Calculated properties

Compound, Space group, Theory, Result, experimental value
MgPt₂Si, Cmcm, r2SCAN, volumetric mass density 11.93 g/cm^3; decomposition energy ΔEd (compound minus competing phases) 13 meV per atom; crystal binding energy relative to isolated atoms 5.26 eV atom⁻¹; DOS at the Fermi level 0.22 per eV per atom, -
Hf₈SbTe₇Se₃₂, C2/m, LDA, volumetric mass density 6.93 g/cm^3; decomposition energy ΔEd (compound minus competing phases) 63 meV per atom; DOS at the Fermi level 0.17 per eV per atom, -
Co6AlGe, Fm-3m, r2SCAN, volumetric mass density 8.12 g/cm^3; decomposition energy ΔEd (compound minus competing phases) 114 meV per atom; crystal binding energy relative to isolated atoms 4.53 eV atom⁻¹; DOS at the Fermi level 0.60 per eV per atom, -
MgAl₂C₂, P3m1, r2SCAN, volumetric mass density 2.77 g/cm^3; crystal binding energy relative to isolated atoms 4.78 eV atom⁻¹, -
La17Sn6VO36, P1, r2SCAN, volumetric mass density 5.91 g/cm^3; decomposition energy ΔEd (compound minus competing phases) 125 meV per atom; crystal binding energy relative to isolated atoms 6.30 eV atom⁻¹, -
Sr2Pt7Al12, P-6, r2SCAN, volumetric mass density 8.53 g/cm^3; decomposition energy ΔEd (compound minus competing phases) 14 meV per atom; crystal binding energy relative to isolated atoms 5.12 eV atom⁻¹; DOS at the Fermi level 0.34 per eV per atom, -
Ca₂GaPN₄, Pmn2₁, r2SCAN, volumetric mass density 3.74 g/cm^3; decomposition energy ΔEd (compound minus competing phases) 206 meV per atom; crystal binding energy relative to isolated atoms 4.65 eV atom⁻¹, -
PrVO4, I41/amd, r2SCAN+rVV10, volumetric mass density 4.82 g/cm^3; decomposition energy ΔEd (compound minus competing phases) -233 meV per atom, density = 4820 kg/m³
AgMgGaSe₃, C222₁, r2SCAN, volumetric mass density 4.80 g/cm^3; decomposition energy ΔEd (compound minus competing phases) 9 meV per atom; crystal binding energy relative to isolated atoms 3.34 eV atom⁻¹, -
HfTa2Te6, C2/m, vdW-DF-cx, volumetric mass density 9.01 g/cm^3; decomposition energy ΔEd (compound minus competing phases) 42 meV per atom; DOS at the Fermi level 0.61 per eV per atom, -
aluminum vanadate, C2/m, r2SCAN+U, volumetric mass density 3.70 g/cm^3; decomposition energy ΔEd (compound minus competing phases) 10 meV per atom, -
TlIn3Al8P12, P1, r2SCAN, volumetric mass density 3.55 g/cm^3; decomposition energy ΔEd (compound minus competing phases) 22 meV per atom; crystal binding energy relative to isolated atoms 3.86 eV atom⁻¹, -